1. parallel-stacked bilayer GeI₂ sliding from AbC AbC to AbC BcA, sites lettered from the bottom, anions in capitals: DFT (LDA) (remark: not checked against measurements; the LDA lacks long-range dispersion) Eb in AbC AbC stacking 9.13 meV/Å²
2. amorphous In-Ga oxide (In:Ga = 1:2), O atom (bonded to 3 Ga; 3.95 Å from the defect) at an O vacancy (charge +2; the missing O was bonded to 2 In and 1 Ga; nearest metals In at 1.6 Å, Ga at 2.6 Å, In at 2.6 Å, Ga at 3.1 Å and Ga at 3.6 Å): DFT-r2SCAN (remark: not checked against measurements; a learned potential made the glass; includes a lasting rearrangement of the glass; without the cell's charged background, about 0.2 eV higher per unit of positive charge; with the core hole its sign may differ) initial-state O 1s core-level binding energy shift relative to the O average in the defect-free film 0.57 eV, ΔEB(O 1s, initial state) with respect to the same site in the defect-free cell -0.21 eV
3. wurtzite AlN [P6₃mc, #186], Be at the Al position next to Sc at the Al position (BeAl–ScAl), charge 0, spin 1/2, about C1 symmetry, nucleus: Al with 4 N at 1.86 to 1.89 Å, 1.89 Å from the atom with the most spin: r2SCAN on HSE06 geometries (remark: the isotropic part lacks core polarization) isotropic hyperfine parameter a for ²⁷Al -26.7 MHz, b(²⁷Al) = (A∥ − A_iso)/2 0.76 MHz
4. cubic SrTiO₃, Ce at the Sr position (CeSr): DFT-r2SCAN number of unpaired spins in charge state +2 0.0, number of unpaired spins in charge state +1 1, Ce local moment for q = +1 (PAW sphere) 0.92 μ_B
5. amorphous In-Ga-Zn oxide (In:Ga:Zn = 1:3:6), Ga atom (bonded to 4 O; 3.89 Å from the defect) at interstitial H (charge -1; as H on metal; nearest metals Zn at 1.6 Å, Zn at 1.7 Å, Zn at 2.8 Å, Zn at 2.8 Å and Ga at 2.9 Å): DFT-r2SCAN (remark: not checked against measurements; a learned potential made the glass; usually not the lowest form at this charge; includes a lasting rearrangement of the glass; without the cell's charged background, about 0.2 eV higher per unit of positive charge; with the core hole its sign may differ) initial-state Ga 1s core-level binding energy shift relative to the Ga average in the defect-free film -0.05 eV, ΔEB(Ga 1s, initial state) with respect to the same site in the defect-free cell -0.01 eV
6. Ni [Fm3̄m, #225], free-standing wire, 0.47 nm across and running along [111],, 10 atoms per repeat, 300 K, current along the wire: DFT-PBEsol (remark: not checked against measurements; a lower magnetic state may have been missed) Sharvin conductance 2.71 G₀, area-normalized ballistic conductance 1.21 ×10¹⁵ S/m², specific ballistic conductance (G/A) divided by its bulk value 0.667, σ/σ_bulk in the constant relaxation time approximation with τ = τ_bulk 0.545, relative contribution of the majority spin channel to the total ballistic conductance 36 %
7. amorphous ternary oxide containing indium and zinc in a mole ratio of 1 to 3, Zn atom (bonded to 4 O; to 5 O without the defect; 3.48 Å from the defect) at an O vacancy with one H 3.0 Å away (charge -1; as H on metal; the missing O was bonded to 1 In and 3 Zn; the metals nearest to the vacant site are Zn at 1.4 Å, Zn at 1.5 Å, In at 2.1 Å, Zn at 2.5 Å and Zn at 3.2 Å): DFT-r2SCAN (remark: such values missed their lab check; a learned potential made the glass; it may ionize in a larger cell; metals trap two of the electrons, and in HSE06 such forms are almost never as stable as charge +1) ⁶⁷Zn NMR quadrupolar coupling parameter C_Q 31.0 MHz, asymmetry parameter of the nuclear quadrupole interaction 0.38
8. Mo2C [Pbcn], Mn migration by the interstitial mechanism, axes a < c < b: RPBE on r2SCAN geometries magnetic moment of Mn at the transition state 0.82 μ_B
9. Si₀.₅Ge₀.₅ biaxially strained to match the underlying Si(001) substrate, Ge atom (bonded to 3 Si at 2.38 to 2.42 Å and 1 Ge at 2.43 Å; 3.8 Å from the defect's centre; 0.7 Å into the Si0.5Ge0.5 from the interface) at a Ge vacancy (charge -1; spin moment 1 μB; 3.5 Å into the Si0.5Ge0.5 from the interface) in a stack: DFT-HSE06 (remark: one small model of the interface) IAO partial charge on Ge in the ground state -0.08 e
10. Cl2 adsorbed on aminated monoclinic HfO2(001), with 3.8 bridging NH2 and 3.8 bridging OH per nm², coverage 0.95 per nm², intact: HSE06-D3//r2SCAN+rVV10 (remark: not checked against measurements; the surface is metastable, as it has a lower form; at best metastable, as a reacted form is lower in r2SCAN+rVV10; a bond of the surface opens) binding energy to the surface (negative if bound) -0.42 eV
11. formation of Al(CH₂)(CH₃)₂ and OH from Al(CH₃)₃ and a free O atom via gas-phase abstraction: transition-state theory with Eckart tunneling on r2SCAN-D4//ωB97X-D3(BJ) (remark: in ωB97M-V at 300 °C it's limited by collisions, so only an upper bound; overstated, as the saddle lies below the reactants; the pair may be trapped as a complex) log10(k∞/cm³ molecule⁻¹ s⁻¹) at 100 °C -9.2, log10(k∞/cm³ molecule⁻¹ s⁻¹) at 200 °C -9.2, log10(k∞/cm³ molecule⁻¹ s⁻¹) at 300 °C -9.1, log10(k∞/cm³ molecule⁻¹ s⁻¹) at 400 °C -9.1
12. Cr on W's site in free-standing monolayer WSSe (Janus 2H): DFT-HSE06 (remark: a hybrid suits the metal reservoir poorly; not checked against measurements) formation energy in the neutral charge state with bulk bcc Cr and bcc W as references 1.40 eV
13. gaseous Pt(CO)2(NH3), name: amminedicarbonylplatinum: binary-encounter-Bethe (BEB) theory on G0W0 levels//ωB97X-D3(BJ) (remark: not checked against measurements) Maxwellian electron-impact ionization rate coefficient at Te = 2 eV 9.6e-16 m³/s, Maxwellian electron-impact ionization rate coefficient at Te = 3 eV 5.7e-15 m³/s, Maxwellian electron-impact ionization rate coefficient at Te = 5 eV 2.9e-14 m³/s, Maxwellian electron-impact ionization rate coefficient at Te = 10 eV 1.3e-13 m³/s
14. 4H-SiC(0001̄) with one H per top C atom, after an uptake of 4.1 HF nm⁻², removal of one surface atom as SiF3(g), 0.98 nm² cell: HSE06//r2SCAN+rVV10 (remark: not checked against measurements; a rebuilt layer, which a real surface needn't reach; an upper bound; on the hexagonally stacked one of this polytype's two terraces) removal energy of the most easily removed site found, with surface species providing any ligands 3.82 eV
15. rhombohedral BaTiO₃, Sr at the Ti position (SrTi): DFT-r2SCAN Bader charge of the Sr atom in charge state 0 1.55 e
16. H-covered Si(110) surface, apart from the reacting sites, reaction Ge2H6(g) → Ge2H5* + H* (dissociative adsorption) at two top atoms that face each other across a trough (bare Si and bare Si), 1.25 nm² cell: r2SCAN+rVV10 interatomic distance of the newly created Ge-Si bond in the reaction product 2.39 Å, interatomic distance of the newly created H-Si bond in the reaction product 1.49 Å
17. near-interfacial In DB backed by one O and two As in the Al₂O₃/InAs(001) heterostructure (In-terminated substrate), 0.7 Å into the InAs from interface 2, the lower cation-terminated (001) face of InAs against Al2O3, total charge 0, reaction: among the atoms of In• + HF, a step that breaks In-As and F-H and forms In-O, In-H and Al-F: LC-ωPBE (remark: one path at one site in one model; a more direct path may be much lower; not checked against measurements) forward barrier height 0.19 eV
18. HfF₄ surface with (1̄11) orientation, reaction Hf(hfac)3* + F* + Hhfac(g) → Hf(hfac)4* + HF(g) at a top Hf atom (originally bonded to 6 F), 1.78 nm² cell: HSE06-D3(BJ)//r2SCAN+rVV10 (remark: not checked against measurements; a state may be metastable) reaction energy of the ligand uptake step 1.29 eV
19. AlSb [F4̄3m, #216], Pt at the Al position (PtAl): DFT-HSE06 spectral width of the emission at T = 300 K (e⁻ capture, initial q = 0) 0.24 eV
20. an extra Rh atom in amorphous SiOₓ with x = 1.5, charge 0, mean over cells' lowest sites: DD-PBE0 on r2SCAN geometries (remark: not checked against measurements; the glass is a bond-switching model; the glass settled further in some cells) formation energy with μ_Rh set to the energy of an isolated Rh atom -2.46 eV
21. tetragonal PTO, Er substitutional on Pb: DD-RSH-CAM (remark: a further charge may be stable; this method missed its lab check) maximum stable charge state, q_max 1 e, lowest stable net charge 0.00 e
22. Mo diffusion along the coincidence interface of Ru(0001) with β-Si3N4(0001), matched at 25:3 surface cells, rotated by 30°, Si3N4 strained by 2.6% and 2.6%: DFT-r2SCAN (remark: this method missed its lab check; an idealized interface) energy change on segregation from the lowest-energy site in bulk Ru (negative if energetically favourable) -0.54 eV
23. C [Fd-3m], B on C's site next to N on C's site, charge -1, spin 1/2, about Cs symmetry, nucleus: C with 3 C at 1.48 Å, with the most spin: r2SCAN on HSE06 geometries (remark: in a test radical the isotropic part was over 25% off the all-electron value) ¹³C isotropic hyperfine parameter a_iso 228 MHz, b(¹³C) (where A∥ = a + 2b) 63.3 MHz
24. amorphous Ga-Zn oxide (Ga:Zn = 1:1), O atom (bonded to 1 Ga and 2 Zn; 2.72 Å from the defect) at interstitial H (charge +1; as a hydroxyl; nearest metals Zn at 2.5 Å, Ga at 2.5 Å, Zn at 2.5 Å, Zn at 2.6 Å and Ga at 2.8 Å): DFT-r2SCAN (remark: such values missed their lab check; a learned potential made the glass; includes a lasting rearrangement of the glass) ¹⁷O NMR quadrupolar coupling parameter C_Q 5.43 MHz, asymmetry parameter of the nuclear quadrupole interaction 0.25